tetragonal rutile tin(IV) oxide, Al_Sn–Al_Sn center, charge 0, spin 1, about C1 symmetry, nucleus: Sn with 6 O at 2.02 to 2.26 Å, 4.86 Å from the atom with the most spin by r²SCAN on HSE06 geometries (remark: the isotropic part lacks core polarization) -> a_iso(¹¹⁹Sn) 60.9 MHz, A_dip(¹¹⁹Sn) (A∥ = A_iso + 2A_dip) 2.36 MHz
monoclinic hafnium(IV) oxide (P2_1/c, no. 14), Sn_Hf–W_Hf center, charge -1, spin 1/2, about C1 symmetry, nucleus: Sn with 6 O at 2.06 to 2.39 Å, part of the defect, 3.43 Å from the atom with the most spin by PBEsol on HSE06 geometries (remark: this charge is never the stable one; may be spin-contaminated; the isotropic part lacks core polarization) -> a_iso(¹¹⁹Sn) 13356 MHz, A_dip(¹¹⁹Sn) (A∥ = A_iso + 2A_dip) 46.0 MHz